DFT results

Crystal	Symmetry	System	Method	Result	lab value
orthorhombic Zr<sub>2</sub>Ti<sub>19</sub>Al<sub>39</sub>	Pmm2	-	DFT-r2SCAN	largest atomic moment 0.50 μB; magnetisation 0.01 T; size of the spin polarisation at Fermi level 5 %; lead of parallel spins over the best other order 18 meV per magnetic atom	-
orthorhombic Ba<sub>3</sub>Bi<sub>2</sub>O(131) slab	Cmcm	-	r²SCAN+rVV10	surface energy 0.54 J/m2	-
TaWTcC2N	P3m1	(10-11) surface	DFT-r2SCAN	surface energy 3.04 J/m2	-
rhombohedral TiWC<sub>2</sub>	R3m	-	DFT-r2SCAN	density 10.32 g/cm³; energy above competing phases 38 meV/atom; cohesive energy 7.54 eV/atom; states at Fermi level 0.04 per eV per atom	-
B1 NaF	-	-	r²SCAN+rVV10	formation energy -2.98 eV/atom	formation enthalpy = -569 kJ/mol (298 K)
orthorhombic Y<sub>3</sub>Pd	Pnma	-	DFT-r2SCAN	bulk modulus 54 GPa	-
cubic RaBa<sub>3</sub>O<sub>4</sub>(100) slab	Pm-3m	-	DFT (LDA)	surface energy 0.40 J/m2	-
orthorhombic Sr<sub>3</sub>SnH<sub>2</sub>	Cmcm	-	DFT-HSE06	calculated least direct gap 0.56 eV; calculated band gap with spin-orbit coupling 0.52 eV	-
Ti4Cd2AlC2Bi	P-3m1	-	r²SCAN+rVV10	calculated band gap 0.00 eV	-
cubic CoAl<sub>2</sub>	Fm-3m	-	DFT-r2SCAN	density 4.24 g/cm³; energy above competing phases 251 meV/atom; cohesive energy 4.16 eV/atom; states at Fermi level 0.63 per eV per atom	-
rhombohedral Mn<sub>23</sub>O<sub>42</sub>(AsO<sub>4</sub>)<sub>2</sub>	R-3	-	r²SCAN+U+rVV10	formation energy -1.72 eV/atom	-
Cu2Mg9Zn14Te24	Pm	-	DFT-r2SCAN	electronic permittivity by r2SCAN 7.02	-
orthorhombic Ba<sub>2</sub>AcZr<sub>3</sub>AsO<sub>8</sub>	Pmma	-	DFT-r2SCAN	formation energy -3.33 eV/atom	-
tetragonal CsIr<sub>2</sub>Si<sub>2</sub>(001) slab	I4/mmm	different surface termination	DFT-r2SCAN	surface energy 0.56 J/m2	-
Ba₂ScGaSe₅	Cmc2₁	-	DFT-r2SCAN	density 5.07 g/cm³; energy above competing phases 4 meV/atom; cohesive energy 4.47 eV/atom	-
hexagonal LiHgBO<sub>3</sub>	P-6	-	DFT-r2SCAN	electronic permittivity by r2SCAN 3.87	-